DFT results

Ga₂In₂S₂TeSe (#6) was studied in DFT-PBEsol, where its nearest-neighbor distance averaged over Ga atoms equals 2.323 angstrom.
Within r2SCAN+D3(BJ), AlGaNP (P1) is found to have a nearest-neighbor distance averaged over Ga atoms of 2.021 angstrom.